Computed values

r2SCAN meta-GGA run on Hf2ZrC2N (P-3m1, trigonal), (10-10)-oriented surface, 8.4-Å-thick slab finished: work function = 4.47 eV
HSE06 hybrid DFT run on Ti3MoC4 (R-3m, rhombohedral), (11-20)-oriented surface, 6.1-Å-thick slab finished: work function = 3.72 eV
DFT (PBEsol) run on Zr5Ti4Ir4 (I4/m, tetragonal), (110)-oriented surface, 7.5-Å-thick slab finished: work function = 3.65 eV
r2SCAN meta-GGA run on TiTa (P4/nmm, tetragonal), (001)-oriented surface, 6.4-Å-thick slab finished: work function = 3.26 eV
r2SCAN meta-GGA run on Be6NiZn (R-3m, rhombohedral), (11-20)-oriented surface, 7.3-Å-thick slab finished: work function = 5.01 eV
HSE03 run on Hf4ZnInC2 (P-6m2, hexagonal), (11-20)-oriented surface, 8.2-Å-thick slab finished: work function = 3.23 eV
v2-sregTM run on Li2PtAl (F-43m), (110) surface, 10.6 Å film finished: work function = 3.84 eV
vdW-DF3-opt2 run on Y3AuZn2 (P-3m1, trigonal), (10-10)-oriented surface, 13.0-Å-thick slab finished: work function = 3.63 eV